Compound & Symmetry & Functional & Re(ε) at 633 nm & Imaginary permittivity ε″ at 633 nm \\
\hline
HfVB$_{4}$ & Immm & DFT (r2SCAN) & 0.16 & 19 \\